Simulation summary

* wurtzite lanthanum mononitride: derived from the RPA on a second structure type (on r²SCAN's orbitals) abs(E_RPA − E_RPA(rock salt)) 58 meV atom⁻¹